Within r2SCAN, ordered Al$_{0.5}$In$_{0.5}$P$_{0.5}$As$_{0.25}$Sb$_{0.25}$ (Pm, no. 6) is found to have a mean bond length at the In site for 4-fold coordination of 2.631 Å and a mean bond length at the Al site for 4-fold coordination of 2.491 Å. ordered Al$_{0.4}$In$_{0.6}$P$_{0.6}$Sb$_{0.4}$ (Cm, no. 8) was studied in r2SCAN, where its mean bond length at the In site for 4-fold coordination equals 2.647 Å and its mean bond length at the Al site for 4-fold coordination equals 2.531 Å. In2AlAsSb2 (Cm) was studied in PBE, where its mean bond length at the In site for 4-fold coordination equals 2.782 Å. Within PBEsol, ordered In$_{0.5}$Ga$_{0.5}$P$_{0.25}$Sb$_{0.75}$ (Amm2, no. 38) is found to have a mean bond length at the In site for 4-fold coordination of 2.738 Å. Within PBE, ordered Al$_{0.625}$In$_{0.375}$P$_{0.75}$As$_{0.25}$ (C2, no. 5) is found to have a mean bond length at the In site for 4-fold coordination of 2.572 Å and a mean bond length at the Al site for 4-fold coordination of 2.426 Å. Within PBEsol, Al2In2AsSb3 (Cmm2) is found to have a mean bond length at the In site for 4-fold coordination of 2.760 Å. Within LDA, ordered YGaAl$_{0.5}$In$_{0.5}$N$_{3}$ (P1, no. 1) is found to have a mean bond length at the In site for 4-fold coordination of 2.130 Å. Within PBE+D3(BJ), In$_{2}$GaSe$_{2}$S (Cm, no. 8) is found to have a mean bond length at the In site for 4-fold coordination of 2.648 Å.